Simulation summary

## KEuPdO$_{3}$ [C2/m, monoclinic], (001)-oriented surface, outermost layer K, subsurface O, from the bulk band edges
HSE06 results
ionization potential (IP): 3.11 eV